First-principles data

Q: What does HSE06+D3(BJ) give for tetragonal CaMnAs (calcium manganese arsenide) [P4/nmm, no. 129]?
A: The density of electronic states g(E) within roughly 0.2 eV on either side of the Fermi level is 0.146 states/eV per atom, the DOS spin polarization near EF is -98.83 % and the max. atomic spin moment ms is 4.198 μ_B.

Task: estimate the DFT-PBEsol result for RhPd2Sn [P4/mmm].
Answer: density of electronic states g(E) within roughly 0.2 eV on either side of the Fermi level 0.978 states/eV per atom, average Fermi velocity 2.844 10⁵ m/s, VRH shear modulus G 65.75 GPa, isotropic Young's modulus in the Voigt–Reuss–Hill (VRH) scheme 177.4 GPa, c11 255.5 GPa and c12 177.4 GPa

Q: What does DFT-PBEsol give for CrB-type tantalum monoboride (+1.6% biaxial strain in the (001) plane, other dimensions held)?
A: The density of electronic states g(E) within roughly 0.2 eV on either side of the Fermi level is 0.224 states/eV per atom, the average Fermi velocity is 6.344 10⁵ m/s, the strain energy Es is 12.31 meV atom⁻¹ and the average in-plane stress (σxx + σyy)/2 (tensile > 0) is 10.64 GPa.

Q: What does TASK give for MnO [P63mc] (remark: not the ground state)?
A: The density of electronic states g(E) within roughly 0.2 eV on either side of the Fermi level is 0.033 states/eV per atom, the DOS spin polarization near EF is 100 % and the max. atomic spin moment ms is 4.578 μ_B.
Experimentally, MnO (phase not stated) has an ordered moment of 4.58 μB (for Mn, type-II antiferromagnetic phase).

Q: What does DFT-PBEsol give for cubic Cs₂NaHgF₆ (cesium sodium mercury fluoride) [Fm3̄m, no. 225] (at 4 GPa) (remark: doubtful: the average over energy may be far from the value at the Fermi level itself, and can even change the other way)?
A: The density of electronic states g(E) within roughly 0.2 eV on either side of the Fermi level is 0.831 states/eV per atom.

Q: What does DFT-r2SCAN give for RuPdZnGa [Pmmm]?
A: The density of electronic states g(E) within roughly 0.2 eV on either side of the Fermi level is 0.352 states/eV per atom, the average Fermi velocity is 5.494 10⁵ m/s, the orientationally averaged unscreened plasma frequency is 5.147 eV and the product of resistivity and electron mean free path, averaged over directions is 12.83 10⁻¹⁶ Ω m².

Q: What does r²SCAN+SOC give for tetragonal In-Tl-Bi compound InTlBi₂ [I4̄2d, no. 122]?
A: The density of electronic states g(E) within roughly 0.2 eV on either side of the Fermi level is 0.157 states/eV per atom.

Task: estimate the MS0 result for orthorhombic Ru₃Sn₂Si (ruthenium tin silicide) [Cmmm, no. 65].
Answer: density of electronic states g(E) within roughly 0.2 eV on either side of the Fermi level 0.258 states/eV per atom

Q: What does SCAN give for hexagonal Zr-In-Zn compound Zr₂InZn₆ [P6/mmm, no. 191]?
A: The density of electronic states g(E) within roughly 0.2 eV on either side of the Fermi level is 0.440 states/eV per atom.

Q: What does BEEF-vdW give for orthorhombic Ti₂BN [Cmcm, no. 63] (+2.25% shear strain between [100] and [010])?
A: The density of electronic states g(E) within roughly 0.2 eV on either side of the Fermi level is 0.377 states/eV per atom, the strain energy Es is 2.074 meV atom⁻¹ and the shear stress is 3.009 GPa.

Task: estimate the DFT-HSE06 result for TiCu3 [Pmmn].
Answer: density of electronic states g(E) within roughly 0.2 eV on either side of the Fermi level 0.510 states/eV per atom

Q: What does DFT-r2SCAN give for YMnF6 [Fm-3m]?
A: The density of electronic states g(E) within roughly 0.2 eV on either side of the Fermi level is 0.509 states/eV per atom, the DOS spin polarization near EF is 100 % and the max. atomic spin moment ms is 3.538 μ_B.

Task: estimate the LAK result for VTa2N3 [R32] (on the lattice of VW2N3).
Answer: density of electronic states g(E) within roughly 0.2 eV on either side of the Fermi level 0.033 states/eV per atom

Q: What does AM05 give for orthorhombic La-Y-Rh-Cu compound LaYRhCu [Amm2, no. 38]?
A: The density of electronic states g(E) within roughly 0.2 eV on either side of the Fermi level is 0.683 states/eV per atom and the average Fermi velocity is 3.967 10⁵ m/s.

Q: What does DFT (LDA) give for hexagonal Hf₃TiC₂N₂ [P6̄m2, no. 187]?
A: The density of electronic states g(E) within roughly 0.2 eV on either side of the Fermi level is 0.308 states/eV per atom.

Q: What does MS2 give for cubic Ti-Sn compound Ti₃Sn [Pm3̄n, no. 223] (remark: doubtful: the average over energy may be far from the value at the Fermi level itself, and can even change the other way)?
A: The density of electronic states g(E) within roughly 0.2 eV on either side of the Fermi level is 1.608 states/eV per atom.

Q: What does DFT-r2SCAN give for cubic PdNiSb (palladium nickel antimonide) [F4̄3m, no. 216] (on the lattice of AuNiSb)?
A: The density of electronic states g(E) within roughly 0.2 eV on either side of the Fermi level is 0.681 states/eV per atom, the average Fermi velocity is 6.411 10⁵ m/s, the max. atomic spin moment ms is 0.000 μ_B, the orientationally averaged unscreened plasma frequency is 6.531 eV and the product of resistivity and electron mean free path, averaged over directions is 7.751 10⁻¹⁶ Ω m².

Task: estimate the LAK result for B2 CoGa (+2% uniaxial strain along [001]) (remark: doubtful: the average over energy may be far from the value at the Fermi level itself, and can even change the other way).
Answer: density of electronic states g(E) within roughly 0.2 eV on either side of the Fermi level 0.576 states/eV per atom and average Fermi velocity 2.504 10⁵ m/s

Q: What does WC give for trigonal Sn₃Ge₂Si₃ [P3m1, no. 156] (at 2 GPa)?
A: The density of electronic states g(E) within roughly 0.2 eV on either side of the Fermi level is 0.182 states/eV per atom.

Q: What does DFT-r2SCAN give for tetragonal Mg₂Sc₂Au₄B (magnesium scandium gold boride) [I4/mmm, no. 139] (on the lattice of Mg2Sc2Ir4B)?
A: The density of electronic states g(E) within roughly 0.2 eV on either side of the Fermi level is 0.499 states/eV per atom.

Task: estimate the DFT (LDA) result for tetragonal Ba-Mg-Au compound BaMg₂Au₂ [I4/mmm, no. 139].
Answer: density of electronic states g(E) within roughly 0.2 eV on either side of the Fermi level 0.469 states/eV per atom

Task: estimate the DFT-PBEsol result for trigonal Pd-Au-Ni-Sn compound PdAuNiSn₂ [P3m1, no. 156].
Answer: density of electronic states g(E) within roughly 0.2 eV on either side of the Fermi level 0.409 states/eV per atom, VRH shear modulus G 23.33 GPa, isotropic Young's modulus in the Voigt–Reuss–Hill (VRH) scheme 65.85 GPa, c11 157.8 GPa, c12 118.2 GPa and c13 89.54 GPa

Q: What does TPSS give for trigonal Zr₂S₃Te [P3m1, no. 156]?
A: The density of electronic states g(E) within roughly 0.2 eV on either side of the Fermi level is 0.241 states/eV per atom.

Q: What does rVV10 give for trigonal RuOF [P3m1, no. 156]?
A: The density of electronic states g(E) within roughly 0.2 eV on either side of the Fermi level is 0.464 states/eV per atom, the average Fermi velocity is 0.933 10⁵ m/s, the DOS spin polarization near EF is 33.27 % and the max. atomic spin moment ms is 0.586 μ_B.

Task: estimate the DFT-PBEsol result for TaMn4Ru [F-43m].
Answer: density of electronic states g(E) within roughly 0.2 eV on either side of the Fermi level 0.951 states/eV per atom, VRH shear modulus G 138.2 GPa, isotropic Young's modulus in the Voigt–Reuss–Hill (VRH) scheme 359.6 GPa, c11 468.1 GPa, c12 216.9 GPa and c44 147.4 GPa

Q: What does r²SCAN+D4+SOC give for orthorhombic K₂AuBr₂Cl₂ [Cmmm, no. 65] (-1% biaxial strain in the (001) plane)?
A: The density of electronic states g(E) within roughly 0.2 eV on either side of the Fermi level is 0.438 states/eV per atom, the strain energy Es is 0.696 meV atom⁻¹ and the average in-plane stress (σxx + σyy)/2 (tensile > 0) is -0.389 GPa.

Q: What does HISS give for trigonal Ta₂MoWC₂ (tantalum molybdenum tungsten carbide) [P3m1, no. 156]?
A: The density of electronic states g(E) within roughly 0.2 eV on either side of the Fermi level is 0.314 states/eV per atom.

Q: What does DFT-r2SCAN give for trigonal Nb₃AlC₂N₂ [P3m1, no. 156]?
A: The density of electronic states g(E) within roughly 0.2 eV on either side of the Fermi level is 0.481 states/eV per atom.

Q: What does DFT (LDA) give for tetragonal Ga-In-Bi compound Ga₃In₂Bi₅ [I4̄m2, no. 119] (+2.4% biaxial strain in the (100) plane)?
A: The density of electronic states g(E) within roughly 0.2 eV on either side of the Fermi level is 0.116 states/eV per atom, the strain energy Es is 8.731 meV atom⁻¹ and the average in-plane stress (σxx + σyy)/2 (tensile > 0) is 1.708 GPa.

Task: estimate the r²SCAN+SOC result for La2RuSe [P4/mmm].
Answer: density of electronic states g(E) within roughly 0.2 eV on either side of the Fermi level 0.452 states/eV per atom

Q: What does DFT-r2SCAN give for tetragonal La-Ti-Ir compound LaTi₂Ir₂ [I4/mmm, no. 139]?
A: The density of electronic states g(E) within roughly 0.2 eV on either side of the Fermi level is 0.944 states/eV per atom, the orientationally averaged unscreened plasma frequency is 3.407 eV, the intraband plasma energy for polarisation parallel to the basal plane is 3.669 eV, the ħω_p,c is 2.811 eV, the product of resistivity and electron mean free path, averaged over directions is 14.14 10⁻¹⁶ Ω m² and the ab-plane ρ × λ is 12.37 10⁻¹⁶ Ω m².

Q: What does N12 give for NbNi2Si2 [I4/mmm]?
A: The density of electronic states g(E) within roughly 0.2 eV on either side of the Fermi level is 0.518 states/eV per atom.